Calculated properties

rev-vdW-DF2 run on Pt₂TiHfSe₈ (P2/m, #10) finished: near-Fermi-level density of states (DOS, window half-width ≈ 0.4 eV) = 0.273 states/eV per atom
HSE06 run on In₃RhCa₂ (P6₃/mmc, #194), (101̄0) slab, thickness t = 5.1 Å (remark: doubtful: it includes the strain energy of another functional's geometry) finished: surface energy σ = 0.79 J/m2
PBEsol run on Zn2SnSiN4 (Pmn21) finished: ΔEf = -0.46 eV/atom
BLYP+U run on MnSeO₄ (Cmcm, #63) finished: maximum site-projected spin moment = 4.637 μ_B; vs measured: ordered moment = 4.76 μB (α, NiSO4 type, for Mn, 5 K, neutron diffraction)
r2SCAN+D3(BJ) run on TaSnS2Se2 (P-3m1), Br substituting for S, 1 in 8 finished: ΔE_sub = 0.46 eV
PET-OMAD-S (machine-learned potential) run on Ru2PtCuAl2 (Cmmm), neutral Al-on-Cu antisite, 24-atom cell, from the pure elements finished: defect formation energy = -2.45 eV
PBEsol run on Au₂YLaGe₂ (Imm2, #44) finished: near-Fermi-level density of states (DOS, window half-width ≈ 0.4 eV) = 0.470 states/eV per atom
r²SCAN run on MoScO₄F (C2/m, #12), neutral F self-interstitial (Fᵢ), 28 atoms/cell finished: net spin magnetic moment per cell = 1 μ_B, maximum site-projected spin moment = 0.287 μ_B